Computed values

Compound  Symmetry  System  Method  Remark  Result
Mo2SSe3  -  2D sheet  PBEsol  doubtful  ionization potential 5.65 eV
CuNiAl  Pmmm  -  PET-OMat-S (machine-learned potential)  -  shear modulus (Hill average) 48.86 GPa; Young's modulus (Hill average) 128.3 GPa; Poisson's ratio (Hill average) 0.313; longitudinal speed of sound in a polycrystal 5.593 km/s; transverse speed of sound in a polycrystal 2.917 km/s; elastic Debye temperature 399.5 K
tetragonal HfRuNiSi2  I-4m2, no. 119  -  PBEsol  -  volume 14.1 Å³ per atom
trigonal CdZn3S2Se2  P3m1, no. 156  -  PBE  -  lattice constant a 4.017 Å; lattice constant c 13.33 Å; density 4.731 g/cm³; mean distance to the nearest neighbour 2.443 Å; shortest distance from Cd to its first shell of neighbours 2.552 Å; longest distance from Cd to its first shell of neighbours 2.606 Å